First-principles data

[DD-PBE0 on HSE06 geometries] bixbyite indium(III) oxide, sodium substituting for indium, charge -1, spin 1/2, on the In site with 6 O at a mean 2.18 Å, about C1 symmetry, nucleus: Na with 6 O at 2.29 to 2.48 Å, part of the defect, 2.48 Å from the atom with the most spin (remark: this charge is never the stable one; the isotropic part lacks core polarization): a_iso(²³Na) = -3.63 MHz, b(²³Na) [A∥ = a + 2b] = 1.72 MHz